r2SCAN gives an H atom (of a hydroxyl; nearest O at 1.006 and 1.62 Å; its O has Zn at 2.12 Å (which has 4 O), In at 2.24 Å (6 O), In at 2.26 Å (5 O)) at interstitial H (charge -1; as a hydroxyl; nearest metals Zn at 2.6 Å, Zn at 2.6 Å, In at 2.6 Å, In at 2.8 Å and In at 2.8 Å) in amorphous In-Ga-Zn oxide (In:Ga:Zn = 2:1:3) (remark: such values missed their lab check, which had only other elements; a learned potential made the glass; it may ionize in a larger cell; metals trap two of the electrons, and in HSE06 such forms are almost never as stable as charge +1; includes a lasting rearrangement of the glass) a quadrupolar coupling C_Q(²H) of 0.179 MHz and an EFG asymmetry parameter η of 0.05. HSE06 on r²SCAN geometries gives an H atom (of a hydroxyl; nearest O at 0.973 and 2.64 Å; its O has In at 2.20 Å (which has 6 O), In at 2.26 Å (3 O), In at 2.44 Å (6 O)) at interstitial H (charge -1; as a hydroxyl; nearest metals In at 2.6 Å, In at 2.7 Å, In at 2.8 Å, In at 3.5 Å and In at 3.6 Å) in amorphous In2O3 (remark: such values missed their lab check, which had only other elements; a learned potential made the glass; the structure isn't a minimum in HSE06; it may ionize in a larger cell; metals trap two of the electrons, and in HSE06 such forms are almost never as stable as charge +1; includes a lasting rearrangement of the glass) a quadrupolar coupling C_Q(²H) of 0.285 MHz and an EFG asymmetry parameter η of 0.03. HSE06 on r²SCAN geometries gives an H atom (of a hydroxyl; nearest O at 0.974 and 2.15 Å; its O has Zn at 1.97 Å (which has 4 O), In at 2.10 Å (5 O)) at an O vacancy holding two H (charge +2; as one H on metal and a hydroxyl; the missing O was bonded to 3 In and 1 Zn; nearest metals Zn at 1.9 Å, In at 2.1 Å, In at 2.2 Å, Ga at 3.7 Å and In at 3.8 Å) in amorphous In-Ga-Zn oxide (In:Ga:Zn = 2:1:2) (remark: such values missed their lab check, which had only other elements; a learned potential made the glass) a quadrupolar coupling C_Q(²H) of 0.275 MHz and an EFG asymmetry parameter η of 0.07. HSE06 on r²SCAN geometries predicts that an H atom (of a hydroxyl; nearest O at 1.040 and 1.42 Å; its O has Ga at 1.87 Å (which has 5 O), In at 2.19 Å (6 O)) at interstitial H (charge +1; as a hydroxyl; nearest metals Ga at 2.3 Å, Ga at 2.5 Å, In at 2.5 Å, Ga at 2.6 Å and Ga at 3.0 Å) in amorphous In-Ga mixed oxide with a molar In-to-Ga ratio of 1:5 (remark: such values missed their lab check, which had only other elements; a learned potential made the glass) has a quadrupolar coupling C_Q(²H) of 0.116 MHz and an EFG asymmetry parameter η of 0.09. LAK on r²SCAN geometries gives an H atom (neighbours Ga at 1.62 Å (which has 3 O), Zn at 1.97 Å (3 O); nearest O at 2.73 and 2.78 Å) at an O vacancy holding two H (charge 0; as two H on metals; the missing O was bonded to 1 Ga and 3 Zn; nearest metals Ga at 1.8 Å, Zn at 2.1 Å, Zn at 2.2 Å, Zn at 3.1 Å and Zn at 3.2 Å) in amorphous Ga-Zn oxide (Ga:Zn = 1:2) (remark: such values missed their lab check, which had only other elements; a learned potential made the glass; includes a lasting rearrangement of the glass) a quadrupolar coupling C_Q(²H) of 0.071 MHz and an EFG asymmetry parameter η of 0.18. r2SCAN gives an H atom (neighbours In at 1.80 Å (which has 5 O), In at 2.36 Å (5 O); nearest O at 2.77 and 2.83 Å) at an O vacancy holding one H (charge +1; as H on metal; the missing O was bonded to 3 In; nearest metals In at 2.0 Å, In at 2.5 Å, In at 3.2 Å, In at 3.3 Å and Ga at 3.5 Å) in amorphous oxide with a metal composition of In:Ga:Zn = 3:2:1 (remark: such values missed their lab check, which had only other elements; a learned potential made the glass) a quadrupolar coupling C_Q(²H) of 0.043 MHz and an EFG asymmetry parameter η of 0.25. r2SCAN predicts that an H atom (neighbours Zn at 1.54 Å (which has 2 O), Zn at 1.79 Å (4 O); nearest O at 2.26 and 2.61 Å) at an O vacancy holding one H (charge +1; as H on metal; the missing O was bonded to 1 Ga and 3 Zn; nearest metals Zn at 2.0 Å, Zn at 2.0 Å, Ga at 2.1 Å, Zn at 2.1 Å and Ga at 3.2 Å) in amorphous Ga-Zn mixed oxide with a molar Ga-to-Zn ratio of 1:1 (remark: such values missed their lab check, which had only other elements; a learned potential made the glass) has a quadrupolar coupling C_Q(²H) of 0.098 MHz and an EFG asymmetry parameter η of 0.04. HSE06 on r²SCAN geometries predicts that an H atom (neighbours Ga at 1.57 Å (which has 4 O); nearest O at 2.42 and 2.69 Å; H at 2.04 Å) at an O vacancy holding two H (charge 0; as two H on metals; the missing O was bonded to 1 In and 2 Ga; nearest metals Ga at 2.0 Å, Ga at 2.2 Å, In at 2.3 Å, Ga at 2.8 Å and Ga at 3.5 Å) in amorphous In-Ga mixed oxide with a molar In-to-Ga ratio of 1:2 (remark: such values missed their lab check, which had only other elements; a learned potential made the glass) has a quadrupolar coupling C_Q(²H) of 0.073 MHz and an EFG asymmetry parameter η of 0.07. r2SCAN gives an H atom (of a hydroxyl; nearest O at 0.974 and 1.92 Å; its O has Ga at 1.99 Å (which has 5 O), Zn at 2.09 Å (5 O)) at interstitial H (charge -1; as a hydroxyl; nearest metals Ga at 2.5 Å, Ga at 2.5 Å, Ga at 2.5 Å, Zn at 2.6 Å and Ga at 3.2 Å) in amorphous Ga-Zn mixed oxide with a molar Ga-to-Zn ratio of 5:1 (remark: such values missed their lab check, which had only other elements; a learned potential made the glass; metals trap two of the electrons) a quadrupolar coupling C_Q(²H) of 0.265 MHz and an EFG asymmetry parameter η of 0.02. HSE06 on r²SCAN geometries predicts that an H atom (of a hydroxyl; nearest O at 0.964 and 2.33 Å; its O has Ga at 1.87 Å (which has 5 O), Ga at 1.98 Å (5 O)) at interstitial H (charge +1; as a hydroxyl; nearest metals Ga at 2.5 Å, Ga at 2.5 Å, Ga at 2.8 Å, Ga at 2.8 Å and In at 3.0 Å) in amorphous oxide with a metal composition of In:Ga:Zn = 1:4:1 (remark: such values missed their lab check, which had only other elements; a learned potential made the glass) has a quadrupolar coupling C_Q(²H) of 0.305 MHz and an EFG asymmetry parameter η of 0.04. LAK on r²SCAN geometries predicts that an H atom (neighbours Zn at 1.86 Å (which has 3 O), Zn at 1.90 Å (4 O), In at 1.90 Å (4 O); nearest O at 2.46 and 2.65 Å) at an O vacancy holding one H (charge +1; as H on metal; the missing O was bonded to 2 In and 2 Zn; nearest metals In at 1.9 Å, Zn at 2.0 Å, Zn at 2.2 Å, In at 3.0 Å and Ga at 3.0 Å) in amorphous oxide with a metal composition of In:Ga:Zn = 1:1:4 (remark: such values missed their lab check, which had only other elements; a learned potential made the glass; the sign means little, as η is near 1) has a quadrupolar coupling C_Q(²H) of 0.042 MHz and an EFG asymmetry parameter η of 0.90. LAK on r²SCAN geometries predicts that an H atom (neighbours Ga at 1.56 Å (which has 3 O), In at 2.34 Å (4 O); nearest O at 2.69 and 2.75 Å; H at 2.15 Å) at an O vacancy holding two H (charge 0; as two H on metals; the missing O was bonded to 1 In and 2 Ga; nearest metals Ga at 2.0 Å, In at 2.1 Å, Ga at 2.5 Å, In at 3.0 Å and Ga at 3.4 Å) in amorphous oxide with a metal composition of In:Ga:Zn = 2:3:1 (remark: such values missed their lab check, which had only other elements; a learned potential made the glass) has a quadrupolar coupling C_Q(²H) of 0.082 MHz and an EFG asymmetry parameter η of 0.12.